Computed values

YHfPt2 (P4/mmm); hybrid DFT (HSE06) (remark: doubtful); D(E) averaged from about 0.2 eV below to about 0.2 eV above EF: 0.503 states/eV per atom
Ti3Co5 (Cmmm), +0.5% uniaxial strain along [001]; BEEF-vdW; D(E) averaged from about 0.2 eV below to about 0.2 eV above EF: 0.618 states/eV per atom; spin polarization near the Fermi level: -18.60 %; maximum spin magnetic moment on a single atom: 0.607 Bohr magnetons
hexagonal chromium heminitride; DFT (LDA); D(E) averaged from about 0.2 eV below to about 0.2 eV above EF: 1.040 states/eV per atom
AgNiS2 (P63/mmc), +0.75% biaxial strain in the (0001) plane; DFT (r2SCAN); D(E) averaged from about 0.2 eV below to about 0.2 eV above EF: 0.670 states/eV per atom; E_strain: 0.813 meV/atom; average in-plane stress (σxx + σyy)/2 (tensile > 0): 1.086 GPa